Calculated properties

crystal & case & functional & remark & T_min of the ALD window (scan range 50–400 °C) [°C] \\
\hline
Ir growth on Ir(100) by thermal ALD with sequential exposures to Ir(hexafluoroacetylacetonate)(CO)2 and H2 & doses: 10 Pa for 2 s then 100 Pa for 10 s, with 5 s purges, hfac: hexafluoroacetylacetonate & a mean-field microkinetic model on optB88-vdW//rev-vdW-DF2 (worse than guessing on published processes) & this model missed its lab check; the model has no sink for the precursor's carbon, so any that stays limits growth & 225 \\